First-principles data

Compound	Symmetry	System	Theory	Remark	Sr 3d core-level binding energy shift relative to substitutional Sr on the Hf site in charge state -2 [eV]	Sr 3d initial-state CLS vs. Sr_Hf (q = -2) [eV]	Final-state contribution to the Sr 3d core-level shift relative to Sr on the Hf site in charge state -2 [eV]
ordered Hf₀.₅Zr₀.₅O₂	Pc, #7	N_O–Sr_Hf, polar orthorhombic phase, Hf and Zr in alternate (001) planes, charge -1, on the O site with 2 Hf at 2.12 to 2.24 Å and 2 Zr at 2.15 to 2.26 Å, atom: Sr with 7 O at 2.30 to 2.87 Å and 1 N at 2.53 Å, part of the defect	r2SCAN ΔSCF	such values missed their lab check, which had only other elements	0.61	0.63	-0.02